First-principles data

crystal & symmetry & system & functional & remark & result \\
\hline
zinc-blende gallium antimonide & F-43m, no. 216 & Co-on-Ga substitution & r²SCAN+rVV10 with HSE06 band edges & a further charge may be stable; this method missed its lab check & maximum stable charge state 0.00 e; lowest stable defect charge state -1 e \\
the gas-phase ligand exchange Al(CH3)2Cl + BH3 → AlH(CH3)2 + BH2Cl & - & - & collision-limit rate theory on CCSD(T)//ωB97X-D3(BJ) & not checked against measurements; no saddle was found, and the real rate may be far lower & log10 rate constant (upper bound, cm3 molecule-1 s-1, 100 °C, high-P limit) -19.2; log10 rate constant (upper bound, cm3 molecule-1 s-1, 200 °C, high-P limit) -16.9; log10 rate constant (upper bound, cm3 molecule-1 s-1, 300 °C, high-P limit) -15.4; log10 rate constant (upper bound, cm3 molecule-1 s-1, 400 °C, high-P limit) -14.3 \\
the reaction Ta(CH3C(CH2)(CH3)N)* → Ta* + CH3C(CH2)(CH3)N* on Si-terminated TaSi2(10-12) & - & - & optB88-vdW//rev-vdW-DF2 & this method puts whole depositions too far uphill & surface reaction energy ΔE, each adsorbate in its own cell 0.37 eV \\
the gas-phase dissociative electron attachment e⁻ + Si(OH)3(OEt) → Si(OH)2(OEt)⁻ + OH & - & - & ωB97M-V//ωB97X-D3(BJ) & not checked against measurements & E$_{th}$ (thermochemical, 0 K) 4.42 eV \\
the gas-phase reaction [SnI4]2 → 2 SnI4 & - & - & ωB97M-V//PBE0-D3(BJ) & the dimer is a loose pair & dissociation enthalpy at 298 K 21.7 kJ/mol; ΔG$_{rxn}$ at 298 K and 1 bar -24 kJ/mol; ΔG$_{rxn}$ at 500 K and 1 bar -60 kJ/mol; ΔG$_{rxn}$ at 700 K and 1 bar -96 kJ/mol \\
chlorine-assisted activation HI* + Cl* → HCl* + I* on Mo(110) precovered with 8.9 Cl per nm² & - & supercell area of 1.12 nm² & r²SCAN+rVV10//rev-vdW-DF2 & not checked against measurements; the layer rearranges into a higher form than its reference, and a lower one may exist & surface reaction energy ΔE, each adsorbate in its own cell -0.07 eV \\
α-quartz silica & - & pair made of a vacant O site and a vacant O site, charge +1, spin 1/2, about C1 symmetry, nucleus: Si with 4 O at 1.58 to 1.81 Å, part of the defect, 4.85 Å from the atom with the most spin & r²SCAN on HSE06 geometries & this charge is never the stable one; the isotropic part lacks core polarization & Fermi-contact hyperfine coupling a for silicon-29 0.09 MHz; axial spin-dipolar term b of the ²⁹Si A-tensor (A∥ = a$_{iso}$ + 2b) -0.17 MHz \\
amorphous In-Ga-Zn-O (In:Ga:Zn = 2:2:1) & - & O atom (bonded to 1 In, 2 Ga and 1 Zn at 1.92 to 2.26 Å), no defects, quench #2 & LAK on r²SCAN geometries & such values missed their lab check; a learned potential made the glass & NQCC C_Q for ¹⁷O -2.43 MHz \\
t-zirconia & - & K interstitial & hybrid DFT (HSE06) & a lower state may be missing; the carriers may be the host's own; this method missed its lab check on levels & zero-phonon energy for hole capture at a centre of charge 0 5.08 eV; lattice reorganization energy λ (h⁺ capture, initial q = 0) 0.45 eV; mean phonon energy ħω for hole capture at q = 0 75 meV; lower limit of the Huang-Rhys parameter for hole capture at q = 0 6.0; classical barrier height E$_{b}$ for nonradiative h⁺ capture at q = 0 11.91 eV; photoluminescence peak energy for radiative recombination of a valence-band hole with the defect in charge state 0 4.63 eV \\
wurtzite-type AlN with Sc substituting 50% of the cations in c-axis-oriented columns & - & Al$_{24}$Sc$_{24}$N$_{48}$ cell at its equilibrium lattice parameters & r²SCAN+rVV10 & - & lattice constant a 3.366 Å; lattice constant c 4.894 Å \\
the reaction cyclo[C(CH2CH3)(O)CCCHCH]* → cyclo[C(CH2CH3)(O)CCCCH]* + H* on Ru(10-15) & - & - & harmonic transition-state theory on RPBE//rev-vdW-DF2 & - & log10(k$_{1}$/s⁻¹), forward step, T = 200 °C 6.1; log10(k$_{1}$/s⁻¹), forward step, T = 300 °C 7.3; log10(k$_{1}$/s⁻¹), forward step, T = 400 °C 8.2; common logarithm of the rate constant of the back reaction in s⁻¹ per site, at 300 °C and unit coverages 6.7 \\
IrAl & Pm-3m & free-standing 2.33 nm thick (110) film, 11 atomic layers, 300 K, current along [001] & PBEsol on rescaled r²SCAN geometries & not checked against measurements & Sharvin conductance per unit width 13.7 G₀/nm; conductance per unit cross-section in the ballistic limit 0.457 ×10¹⁵ S/m²; (G$_{bal}$/A)/(G$_{bal}$/A)_bulk 1.34; ratio of electrical conductivity to that of the bulk for a common constant relaxation time 1.07 \\
(2×1)-reconstructed Si(100) carrying one H on every dimer atom & - & etch step (*Si)2(*SiH)SiF + H2O2(g) → (*Si)2SiF(OH) + *SiH(OH) (H2O2 breaking the Si-Si dimer bond), 1.18 nm² supercell & rev-vdW-DF2//r²SCAN+rVV10 & not checked against measurements; other bonds change too & ΔE from the separated reactants to the product -4.97 eV \\
monoclinic (P21/c) Hf0.5Zr0.5O2 with Ti on 9.38% of the cation sites & - & stress-free, one quasi-random Zr15Hf14Ti3O64 cell & r²SCAN+rVV10 & not checked against measurements & Hill average of the bulk modulus, K$_{H}$ 174 GPa; shear modulus G (VRH) 94 GPa \\
dissociative electron attachment to gas-phase ZnCl(OAc) forming OAc⁻ and ZnCl & - & - & ωB97M-V//ωB97X-D3(BJ) & not checked against measurements & E$_{th}$ (thermochemical, 0 K) 1.20 eV \\
gas-phase reaction Si2H6 + H2O → SiH2(SiH3)(OH) + H2 & - & - & transition-state theory on CCSD(T)//PBE0-D3(BJ) & not checked against measurements; the barrier from the reactants' complex may be much higher & log10 k$_{eff}$ (s⁻¹) per molecule at 100 Pa co-reactant pressure and 200 °C -14.6; log10 k$_{eff}$ (s⁻¹) per molecule at 100 Pa co-reactant pressure and 300 °C -11.5; log10 k$_{eff}$ (s⁻¹) per molecule at 100 Pa co-reactant pressure and 400 °C -9.3 \\